Computed values

With hybrid DFT (HSE06), we obtain for CuTaSe2 (space group P63mc) (remark: doubtful) a calculated direct band gap of 1.499 eV.

With DD-r²SCANH, we obtain for SiCN2 (space group Pmn21) (+3% biaxial strain in the (001) plane, other dimensions held) a calculated direct band gap of 3.604 eV.

Calculations on MgHgS2 (space group Pmn21) (on the lattice of MgHgSe2) with DFT-PBEsol yield a calculated direct band gap of 1.238 eV.

Calculations on Ca3SrO4 (space group Pm-3m) with EV93 yield a calculated direct band gap of 3.749 eV.

With hybrid DFT (HSE06), we obtain for Ga4In2PAs5 (space group Pmm2) (-1.2% uniaxial strain along [001]) a calculated direct band gap of 1.073 eV, an energy relative to the unstrained structure of 0.844 meV/atom and a uniaxial stress (tension positive) of -0.912 GPa.

With TASK, we obtain for Cd3HgSe2Te2 (space group Cmm2) a calculated direct band gap of 1.183 eV.

Calculations on PbLi2S3 (space group Imm2) (on the lattice of Li2SnS3) with RS-DDH yield a calculated direct band gap of 2.218 eV.

With BEEF-vdW, we obtain for Al5P3As2 (space group Cm) a calculated direct band gap of 1.941 eV.